- α-cristobalite SiO2(101) surface with 4.9 single silanol groups per nm², C atom (in C2H6InO3; bonded to 2 H, O and In) of the adsorbed product of the step O-InMe2* + O3 → O-InMe(CH2-OOOH)* (earlier: InMe3 binds at O-H and loses Me as CH4), surface concentration Γ = 0.61 nm⁻²: HSE06 ΔSCF on r2SCAN+rVV10 geometries (remark: its lab check passed, but had no case like this; the product may have lower forms) BE(C 1s) relative to E_vac of the surface prior to adsorption (single-line experimental calibration) 290.88 eV
- gaseous iodomethane (CH3I), C atom (bonded to 3 H and I), isolated molecule: r2SCAN ΔSCF on r2SCAN+rVV10 geometries carbon 1s ionisation energy referred to the vacuum level and calibrated against one measured line 291.66 eV, C 1s binding energy shift relative to C bonded to 4 H in gas-phase CH4 0.82 eV, C 1s BE shift, initial-state part (reference: C bonded to 4 H in gas-phase CH4) 1.86 eV, electronic relaxation part of the carbon 1s XPS shift, referenced to C attached to 4 H in CH4 vapour -1.04 eV
- clean AlN(10-10) surface, C atom (in C4H12NSi; bonded to 3 H and Si; one of 2 alike) of reacted SiMe2(NMe2)2 (split into C4H12NSi (on Al and N) and C2H6N (on Al)), surface concentration Γ = 1.08 nm⁻²: PBEsol ΔSCF on r2SCAN+rVV10 geometries (remark: its lab check passed, but had no case like this; other products may be lower) BE(C 1s) relative to E_vac of the surface prior to adsorption (single-line experimental calibration) 289.05 eV
- hydroxylated wurtzite ZnO(0001) (5.6 bridging OH/nm²), C atom (in C2H6Al; bonded to 3 H and Al; C-Al 1.96 Å) of reacted AlMe2Cl (split into C2H6Al (on O) and Cl (on Zn)), surface concentration Γ = 0.92 nm⁻²: PBEsol ΔSCF on r2SCAN+rVV10 geometries (remark: its lab check passed, but had no case like this; the slab has an unscreened polarization field; the slab's own field lowers the top's lines by roughly 0.2 eV against the substrate's; other products may be lower) BE(C 1s) relative to E_vac of the surface prior to adsorption (single-line experimental calibration) 286.43 eV